Simulation summary

Task: estimate the r2SCAN+rVV10 result for a surface O atom (bonded to 2 Hf; 1.0 Å below the adsorbate-free surface's top heavy atom) beside the adsorbed product of the step O-H* + O-Hf(NEtMe)3* → (O)2Hf(NEtMe)2* + HNEtMe (earlier: Hf(NEtMe)4 binds at O-H and loses NEtMe as HNEtMe) on am-HfO2 with a surface OH concentration of 6.7 per nm² (surface concentration Γ = 0.84 nm⁻²) (remark: one small patch, and a learned potential made the glass; the product may have lower forms).
Answer: interatomic distance between bonded O and Hf atoms 1.97 Å

Task: estimate the PW6B95-D3(BJ)//ωB97X-D3(BJ) result for the gas-phase insertion MoO2Cl2 + GeH2 → MoO2(GeH2Cl)Cl (remark: the same calculation in ωB97M-V missed its lab check on activation energies).
Answer: relative enthalpy ΔH of the singlet TS in step 2 of 2 at 298 K (separated reactants as zero) -130.4 kJ mol⁻¹

Q: What does HSE06 on r2SCAN geometries give for an O atom (bonded to 2 In, 1 Ga and 1 Zn; 3.11 Å from the defect) at an O vacancy holding one H (charge +1; as H on metal; the missing O was bonded to 2 In and 1 Zn; nearest metals In at 2.0 Å, Zn at 2.1 Å, In at 2.1 Å, Zn at 2.9 Å and Ga at 3.6 Å) in amorphous In-Ga-Zn oxide (In:Ga:Zn = 2:1:2) (remark: such values missed their lab check; a learned potential made the glass)?
A: The ¹⁷O C_Q is 4.02 MHz.

Task: estimate the r2SCAN+rVV10 with HSE06 band edges result for I on Se's site in MgZnSe2 (space group P-4m2) (an ordered alloy, with the pure elements as reservoirs) (remark: not converged with the cell's size; not checked against measurements).
Answer: E_form (EF at midgap) 0.72 eV and lowest-formation-energy charge state at midgap 1 e

Task: estimate the PBEsol on HSE06 geometries result for Pd_Ga in beta-Ga2O3 (charge -1, spin 1, on the Ga site with 6 O at a mean 2.00 Å, about Cs symmetry, nucleus: O with 2 Ga at 1.79 Å and 1 Pd at 2.12 Å, 2.12 Å from the atom with the most spin).
Answer: ¹⁷O isotropic hyperfine coupling constant -44.0 MHz, ¹⁷O anisotropic HFCC A_aniso (A∥ = A_iso + 2A_aniso) -6.33 MHz, eQV_zz/h at the ¹⁷O nucleus 6.77 MHz and spin-up minus spin-down electron count in the atom's Voronoi cell 0.082 electrons

Task: estimate the r2SCAN+rVV10 result for a surface W atom (bonded to 10 W, and to Al of the adsorbate; level with the adsorbate-free surface's top heavy atom) beside intact adsorbed AlCl3 on clean W(110) (surface concentration Γ = 0.88 nm⁻²) (remark: at best metastable, as a reacted form is lower).
Answer: shortest W-W bond distance 2.69 Å, d_max(W–W) 3.17 Å and W(surface)-Al(adsorbate) bond distance 2.70 Å

Q: What does LAK on r2SCAN geometries give for a Ga atom (bonded to 4 O; 3.91 Å from the defect) at interstitial H (charge -1; as H on metal; nearest metals Ga at 1.6 Å, In at 2.1 Å, In at 2.9 Å, Zn at 3.4 Å and Ga at 3.7 Å) in In-Ga-Zn oxide (amorphous, 2:1:3 metal atomic ratio) (remark: such values missed their lab check; a learned potential made the glass; usually not the lowest form at this charge; includes a lasting rearrangement of the glass; the sign means little, as η is near 1)?
A: The gallium-71 quadrupolar coupling C_Q is 19.5 MHz.

Task: estimate the harmonic transition-state theory on optB88-vdW//rev-vdW-DF2 result for the reaction Ru(acac)3* → Ru(acac)2* + acac* on Al/Ru-terminated RuAl(110) (acac: acetylacetonate) (remark: the same calculation in rev-vdW-DF2 missed its lab check on barriers).
Answer: base-10 logarithm of the forward reaction rate constant in s⁻¹ at 200 °C 6.9, base-10 logarithm of the forward reaction rate constant in s⁻¹ at 300 °C 7.9, base-10 logarithm of the forward reaction rate constant in s⁻¹ at 400 °C 8.5, log10 kb (s⁻¹ per site, unit coverages) at 300 °C 2.1 and log10 of the reactive sticking probability at 300 °C 0.0